Sn3Pd12W [P4/mmm], neutral W_Pd (site 1 of 5), 32-atom supercell, elemental reference states | MACE-MPA-0 (machine-learned potential) | energy of formation 0.61 eV
AlV3C2 [P63/mmc], neutral vanadium antisite on the Al site, 48-atom supercell, elemental reference states | GGA-PBEsol | energy of formation 1.30 eV
hexagonal LaH3O3, neutral H_i, 28-atom supercell, elemental reference states | HSE | energy of formation 2.03 eV
InCu6Si [Pmm2], neutral Cu_Si, 32-atom supercell, elemental reference states | MACE-MPA-0 (machine-learned potential) | energy of formation 0.30 eV
Ta3HfC2 [P63/mmc], neutral H_i, 48-atom supercell, elemental reference states | r2SCAN+rVV10 | energy of formation -0.88 eV
AgSnBi [R-3m], neutral Sn vacancy, 24-atom cell, from the pure elements | GGA-PBEsol | energy of formation 1.23 eV
Sn3SrBa4O12 [Im-3m], neutral H_i, 40-atom supercell, elemental reference states | MS1 (remark: doubtful: it includes the strain energy of another functional's geometry) | energy of formation -1.33 eV
TaNb2ReS8 [Imm2], neutral Re-on-S antisite (site 2 of 4), 24-atom cell, from the pure elements | rev-vdW-DF2 (remark: doubtful: it includes the strain energy of another functional's geometry) | energy of formation 4.70 eV
Hg2Zn2Se3Te [R3m], neutral Zn vacancy (site 2 of 2), 32-atom cell, from the pure elements | GGA-PBEsol (remark: doubtful) | energy of formation 2.00 eV
MoV4Zr [F-43m], neutral Va_V, 24-atom supercell, elemental reference states | HSE (remark: doubtful: it includes the strain energy of another functional's geometry) | energy of formation 2.68 eV
Ni3Mg2B [R-3m], neutral B_i, 24-atom supercell, elemental reference states | GGA-PBEsol | energy of formation 0.65 eV
ZnCa3O4 [Pmn21], neutral Zn_Ca (site 1 of 2), 32-atom supercell, elemental reference states | GGA-PBEsol | energy of formation 3.33 eV
Ti8CN4 [R-3m], neutral N vacancy (site 1 of 2), 26-atom cell, from the pure elements | r2SCAN-L (remark: doubtful: it includes the strain energy of another functional's geometry) | energy of formation 4.07 eV
YKFr2Br6 [Fm-3m], neutral K_Fr, 40-atom supercell, elemental reference states | HSE (remark: doubtful: it includes the strain energy of another functional's geometry) | energy of formation 0.44 eV
WYN3 [Cmcm], neutral Vac_N (4-fold site), 30-atom supercell, elemental reference states | GGA-PBEsol | energy of formation 3.10 eV
Nb2TaN3 [P-3m1], neutral Vac_Ta, 48-atom supercell, elemental reference states | MS1 (remark: doubtful: it includes the strain energy of another functional's geometry) | energy of formation 1.25 eV